At the transition-state theory on optB88-vdW//r²SCAN+rVV10 level, H2 adsorbed on AlN(0001), with NH2 on three in four of the top Al atoms and NH3 on the rest, carrying the product of Ru(PhEt)(Et-chd) → Ru(PhEt)* + Et-chd (1.00 nm² cell, gas at 10 Pa) (remark: not checked against measurements; includes a rearrangement of the surface; the polar slab has an unscreened field; the precursor's own reaction is doubtful) shows a log10 of the equilibrium fractional coverage by the intact molecule, ignoring reactions (250 °C) of -6.5.

At the transition-state theory on r²SCAN+rVV10 level, H2O adsorbed on a full inhibitor layer of ethanol (bound by EtOH → C2H5O* + ½ H2; 4.2 per nm²) on clean platinum (111) surface (1.67 nm² cell, gas at 10 Pa) (remark: this method missed its lab check on layers' densities and losses) shows a log10 of the equilibrium fractional coverage by the intact molecule, ignoring reactions (250 °C) of -5.2.

At the transition-state theory on r²SCAN+rVV10 level, tricarbonyl(trimethylenemethane)ruthenium adsorbed on a full inhibitor layer of octylphosphonic acid (bound by OctPO3H2 + OH* → PC8H18O3* + H2O; 4.1 per nm²) on a-SiO2 with a surface OH coverage of 4.1 per nm² (1.45 nm² cell, gas at 10 Pa) (remark: not checked against measurements; one patch of a glass that a learned potential made; the slab has a lower form; with estimated vibrations) shows a log10 of the equilibrium fractional coverage by the intact molecule, ignoring reactions (250 °C) of -8.8.

At the transition-state theory on optB88-vdW//r²SCAN+rVV10 level, Mo(CO)6 adsorbed on a full inhibitor layer of 2,2,6,6-tetramethyl-3,5-heptanedione (enol) (bound by Hthd → C11H19O2* + ½ H2; 1.7 per nm²), less one molecule per cell, on clean (100) surface of TiN (1.78 nm² cell, gas at 10 Pa) (remark: not checked against measurements; its electronic state is in doubt; with estimated vibrations) shows a log10 of the equilibrium fractional coverage by the intact molecule, ignoring reactions (250 °C) of -0.8.

According to transition-state theory on rev-vdW-DF2//r²SCAN+rVV10, MoF6 adsorbed on GaN(0001) with θ(OH) = 0.75 and θ(H2O) = 0.25 per top-layer Ga atom (1.05 nm² cell, gas at 10 Pa) (remark: not checked against measurements; includes a surface proton's move; the polar slab has an unscreened field; the slab has a lower form) has a log10 of the equilibrium fractional coverage by the intact molecule, ignoring reactions (250 °C) of -2.4.

At the transition-state theory on rev-vdW-DF2//r²SCAN+rVV10 level, trimethylindium adsorbed on a full inhibitor layer of aniline (bound by aniline + OH* → C6H6N* + H2O; 4.2 per nm²) on a-HfO2 with a surface OH coverage of 6.7 per nm² (1.19 nm² cell, gas at 10 Pa) (remark: not checked against measurements; one patch of a glass that a learned potential made; with estimated vibrations) shows a log10 of the equilibrium fractional coverage by the intact molecule, ignoring reactions (250 °C) of -8.0.

According to transition-state theory on rev-vdW-DF2//r²SCAN+rVV10, bis(cyclopentadienyl)dimethylhafnium adsorbed on a full inhibitor layer of aniline (bound by aniline → C6H6N* + ½ H2; 5.4 per nm²), less one molecule per cell, on clean copper (111) surface (1.48 nm² cell, gas at 10 Pa) (remark: not checked against measurements; with estimated vibrations) has a log10 of the equilibrium fractional coverage by the intact molecule, ignoring reactions (250 °C) of -9.9.

According to transition-state theory on rev-vdW-DF2//r²SCAN+rVV10, bis(ethylcyclopentadienyl)ruthenium adsorbed on a full inhibitor layer of aniline (bound by aniline → C6H6N* + ½ H2; 3.0 per nm²) on clean rhodium (111) surface (0.99 nm² cell, gas at 10 Pa) (remark: not checked against measurements; crowded by its periodic images; its electronic state is in doubt; r2SCAN+rVV10's magnetism here may be an artefact; with estimated vibrations) has a log10 of the equilibrium fractional coverage by the intact molecule, ignoring reactions (250 °C) of -4.9.

According to transition-state theory on r²SCAN+rVV10, triisobutylaluminium adsorbed on a full inhibitor layer of aniline (bound by aniline → C6H6N* + ½ H2; 2.6 per nm²) on clean molybdenum (110) surface (1.54 nm² cell, gas at 10 Pa) (remark: not checked against measurements; with estimated vibrations) has a log10 of the equilibrium fractional coverage by the intact molecule, ignoring reactions (250 °C) of -5.3.

According to transition-state theory on rev-vdW-DF2//r²SCAN+rVV10, MoCl5 adsorbed on a full inhibitor layer of ethanol (bound by EtOH → C2H5O* + H*; 5.1 per nm²), less one molecule per cell, on bare C54-TiSi2(001) slab (1.57 nm² cell, gas at 10 Pa) (remark: not checked against measurements; the slab has a lower form; with estimated vibrations) has a log10 of the equilibrium fractional coverage by the intact molecule, ignoring reactions (400 °C) of -0.4.

At the transition-state theory on ωB97M-V//r²SCAN+rVV10 level, H2 adsorbed on cobaltocene-exposed amorphous Al2O3 (7.2 OH·nm⁻²) carrying O-Co(C5H5)* from reaction with O-H*, with CpH released (1.11 nm² cell, gas at 10 Pa) (remark: not checked against measurements; includes a rearrangement of the surface; its electronic state is in doubt; one patch of a glass that a learned potential made; the precursor's own reaction is doubtful; the slab has a lower form) shows a log10 of the equilibrium fractional coverage by the intact molecule, ignoring reactions (250 °C) of -11.5.

According to transition-state theory on rev-vdW-DF2//r²SCAN+rVV10, bis(ethylbenzene)molybdenum adsorbed on a-InGaZnO4 with a surface OH coverage of 6.9 per nm² (1.16 nm² cell, gas at 10 Pa) (remark: not checked against measurements; an electron probably moves on adsorption; one patch of a glass that a learned potential made; the slab has a lower form) has a log10 of the equilibrium fractional coverage by the intact molecule, ignoring reactions (250 °C) of -3.3.

At the transition-state theory on r²SCAN+rVV10 level, MoCl5 adsorbed on a full inhibitor layer of FC6H4NH2 (bound by FC6H4NH2 → C6H5NF* + ½ H2; 2.7 per nm²), less one molecule per cell, on bare W(110) (1.48 nm² cell, gas at 10 Pa) (remark: not checked against measurements; with estimated vibrations) shows a log10 of the equilibrium fractional coverage by the intact molecule, ignoring reactions (400 °C) of 0.0.

According to transition-state theory on r²SCAN+rVV10, RuO4 adsorbed on a full inhibitor layer of butyltrihydroxysilane (bound by Si(nBu)(OH)3 → SiC4H11O3* + ½ H2; 5.1 per nm²) on bare Ru(0001) (1.57 nm² cell, gas at 10 Pa) (remark: not checked against measurements; the adsorbed precursor is ionized, so this holds only at about one per cell; with estimated vibrations) has a log10 of the equilibrium fractional coverage by the intact molecule, ignoring reactions (250 °C) of -2.6.

According to transition-state theory on rev-vdW-DF2//r²SCAN+rVV10, MoCl5 adsorbed on a full inhibitor layer of aniline (bound by aniline + OH* → C6H6N* + H2O; 3.3 per nm²), less one molecule per cell, on OH-terminated hexagonal La2O3(0001) at a coverage of 10.0 OH nm⁻² (1.20 nm² cell, gas at 10 Pa) (remark: not checked against measurements; the adsorbed precursor is ionized, so this holds only at about one per cell; the slab has a lower form; the surface has many forms, and lower ones may exist; with estimated vibrations) has a log10 of the equilibrium fractional coverage by the intact molecule, ignoring reactions (400 °C) of -5.6.

According to transition-state theory on HSE06-D3(BJ)//r²SCAN+rVV10, HfCl4 adsorbed on a full inhibitor layer of bis(dimethylamino)dimethylsilane (bound by SiMe2(NMe2)2 + H* → SiC4H12N* + C2H7N; 2.0 per nm²) on amorphous MoO3 with 4.1 OH per nm² (a model of molybdenum's native oxide) (1.46 nm² cell, gas at 10 Pa) (remark: not checked against measurements; one patch of a glass that a learned potential made; with estimated vibrations) has a log10 of the equilibrium fractional coverage by the intact molecule, ignoring reactions (250 °C) of -4.8.